Calculated properties

r²SCAN+U predicts that Ba2CrO4 (Pnma, no. 62) has a magnetisation μ_0M of 0.098 T.
r²SCAN predicts that Zr4Ir7Ga6 (Im-3m, no. 229) has a magnetisation μ_0M of 0.035 T and an electron spin polarisation at ε_F of 9 %.
r²SCAN gives Hf3CuZn3 (Imm2, no. 44) a magnetisation μ_0M of 0.044 T and an electron spin polarisation at ε_F of -2 %.
r²SCAN+U gives ZnCrF5 (P21/c, no. 14) a magnetisation μ_0M of 0.41 T.
r²SCAN predicts that β-potassium tetrafluoroargentate(II) has a magnetisation μ_0M of 0.096 T.
r²SCAN+U gives Na2NiPdF8 (Cmmm, no. 65) a magnetisation μ_0M of 0.15 T.
r²SCAN gives Sr6Ag3Fe5O10Se4 (C222, no. 21) a magnetisation μ_0M of 0.080 T and an electron spin polarisation at ε_F of -27 %.
r²SCAN gives NaGdF4 (I41/amd) a magnetisation μ_0M of 1.00 T.
r²SCAN gives LaYCo6 (R3m) a magnetisation μ_0M of 0.77 T and an electron spin polarisation at ε_F of -48 %.
r²SCAN predicts that BaEuAg2 (Pmn21, no. 31) has a magnetisation μ_0M of 0.67 T and an electron spin polarisation at ε_F of 15 %.
r²SCAN predicts that YRhSi (P4/nmm, no. 129) has a magnetisation μ_0M of 0.064 T and an electron spin polarisation at ε_F of 25 %.
r²SCAN gives La3MnNi8 (R3m, no. 160) a magnetisation μ_0M of 0.33 T and an electron spin polarisation at ε_F of -17 %.